formula & symmetry & system & method & V/N [A^3/atom] \\
\hline
Sr$_{2}$HfPtO$_{6}$ & C2/m & at p = 10 GPa & DFT (r2SCAN) & 12.3 \\
CoVRhSe$_{4}$ & Cm & - & DFT-PBEsol & 16.5 \\
IrNiCu$_{2}$ & C2/m & +2% (100) biaxial strain & DFT-PBEsol & 12.2 \\
Hf$_{6}$CuTe$_{2}$ & P$\bar{6}$2m & - & SG4 & 20.1 \\
Yb$_{4}$SiSe$_{3}$ & Fmmm & - & DFT (r2SCAN) & 24.7 \\
Zr$_{3}$VO & Cmcm & antiferromagnetic order between adjacent (001) planes & DFT-PBEsol & 16.5 \\
BaYAg$_{4}$ & F$\bar{4}$3m & - & DFT-PBEsol & 22.5 \\
TaMnNi$_{5}$Rh & Pmmm & ε_[010] = +1.6%, uniaxial & DFT-PBEsol & 11.9 \\
ZrSn$_{2}$S$_{4}$Se$_{2}$ & Cm & ε_[010] = +2.4%, uniaxial & PET-OMat-S+D3(BJ) (machine-learned potential) & 23.7 \\
CaAu5Si2 & Immm & - & PET-MAD-S 1.6 (machine-learned potential) & 19.0 \\
TiCo$_{4}$Pt & F$\bar{4}$3m & -0.5% (111) biaxial strain & DFT (LDA) & 11.4 \\
Nb$_{2}$Ti$_{3}$S$_{2}$Se$_{8}$ & P3m1 & - & rev-vdW-DF2 & 21.0 \\
Ba$_{2}$PtCuSb$_{2}$ & P$\bar{6}$m2 & - & hybrid DFT (HSE06) & 29.7 \\
NbMoW$_{2}$Ru$_{4}$Co$_{8}$ & I4mm & - & MACE-MPA-0 (machine-learned potential) & 12.8 \\
CaMn$_{2}$C$_{2}$ & Fddd & ferromagnetically ordered & DFT-PBEsol & 11.3 \\
Mg$_{2}$ScPt$_{9}$ & R$\bar{3}$m & - & DFT-PBEsol & 17.1 \\